Calculated properties

compound	symmetry	system	method	remark	specific surface energy [J/m²]
InBi	P4/nmm	(001) surface, 5.0 Å film	MACE-MPA-0 (machine-learned potential)	-	0.13
FeAsS	P21/c	(010) surface, 5.6 Å film	PET-OMat-S (machine-learned potential)	-	1.04
B20 CoSi (001)	-	film 11.0 angstroms in thickness	PBE	doubtful: it includes the strain energy of another functional's geometry	1.88
W5Mo2 (110)	C2/m, no. 12	film 12.9 angstroms in thickness	PET-OMat-S (machine-learned potential)	-	3.34
SnSb (100)	I-4m2, no. 119	film 6.1 angstroms in thickness	PET-OMat-S (machine-learned potential)	-	0.19
ZrTi2N3 (110)	I4/mmm, no. 139	film 4.4 angstroms in thickness	MACE-MPA-0 (machine-learned potential)	-	1.39
SnGeSTe	R3m	(11-20) surface, 4.1 Å film	PBE	doubtful: it includes the strain energy of another functional's geometry	0.12
B2 ScRu	Pm-3m	(110) surface, 9.0 Å film	PET-OMAD-S (machine-learned potential)	-	2.02
Y4InN5	Immm	(010) surface, 4.8 Å film	PET-OMat-S (machine-learned potential)	-	0.83
PdSeS	Pca21	(010) surface, 11.7 Å film	r²SCAN	-	0.59
InAlN2 (110)	I-42d, no. 122	film 5.0 angstroms in thickness	PBE	-	1.75
LiZrNbCu (010)	Pmm2, no. 25	film 6.5 angstroms in thickness	r²SCAN	doubtful: it includes the strain energy of another functional's geometry	1.49
WTiO4 (010)	Cmmm, no. 65	film 10.4 angstroms in thickness	PBE	-	0.76
CdSnO3	C2/m	(100) surface, 5.8 Å film	MACE-MPA-0+D3(BJ) (machine-learned potential)	-	0.82
Mn2NiSi (100)	I-4m2, no. 119	film 3.6 angstroms in thickness	PBEsol	-	2.47
HgZnSe2 (11-20)	R3m, no. 160	film 8.3 angstroms in thickness	LDA	-	0.34